rhombohedral ordered Mg0.5Cd0.5In0.5Ga1.5O4 [R3m, No. 160]
functional: PBEsol
lattice parameter a: 6.057 Å
unit-cell parameter c: 15.31 Å

6R-TaS2 [R3m]
functional: r2SCAN+rVV10
lattice parameter a: 3.344 Å
unit-cell parameter c: 35.88 Å
expt.: a = 3.335, c = 35.85 Å (6R)

monoclinic Al2Ga2GeO8 [C2/m, No. 12], N dopant on an O site (next to 2 Al), 1 out of 16
functional: PBE
lattice parameter a: 12.27 Å
lattice parameter b: 3.025 Å
unit-cell parameter c: 9.387 Å
mean dopant–neighbour distance over the 2 closest atoms: 1.846 Å
relative variation of the volume per atom: 0.937 %

Si5C4Ge [P1]
functional: PBE
lattice parameter a: 3.214 Å
lattice parameter b: 4.672 Å
unit-cell parameter c: 8.822 Å
volumetric mass density: 3.454 g/cm3
average nearest-neighbor distance: 1.858 Å
mean Ge–neighbor distance (3 nearest neighbors): 2.014 Å

cubic Pd (palladium) [Fm-3m, No. 225], Cu at a substitutional site, 6.25% Cu doping
functional: r²SCAN
lattice parameter a: 3.897 Å
mean dopant–neighbour distance over the 12 closest atoms: 2.734 Å
relative variation of the volume per atom: -1.291 %

α-quartz silica
functional: PBEsol
lattice parameter a: 4.950 Å
unit-cell parameter c: 5.442 Å
expt.: a = 4.903, c = 5.393 Å (quartz)

triclinic ordered BiSbSe0.5Te2.5 [P-1, No. 2], Pb dopant on a Bi site, 1 out of 6
functional: PBE+D3(BJ)
lattice parameter a: 4.291 Å
lattice parameter b: 7.393 Å
unit-cell parameter c: 10.26 Å
mean dopant–neighbour distance over the 6 closest atoms: 3.139 Å
relative variation of the volume per atom: -0.689 %

cubic gallium antimonide, Ge dopant on a Sb site, 1 out of 16
functional: PBEsol
lattice parameter a: 6.082 Å
mean dopant–neighbour distance over the 4 closest atoms: 2.452 Å
relative variation of the volume per atom: -1.592 %